binary-encounter-Bethe (BEB) theory on G0W0 levels//ωB97X-D3(BJ) gives gaseous Mn(EtCp)(OH) (name: (ethylcyclopentadienyl)(hydroxo)manganese) (remark: not checked against measurements) a 8 eV total electron ionisation (EI) cross-section of 0.0162 Å², a 10 eV total electron ionisation (EI) cross-section of 0.514 Å², a 12 eV total electron ionisation (EI) cross-section of 1.40 Å², a 15 eV total electron ionisation (EI) cross-section of 3.73 Å², a 20 eV total electron ionisation (EI) cross-section of 8.53 Å² and a 30 eV total electron ionisation (EI) cross-section of 15.6 Å².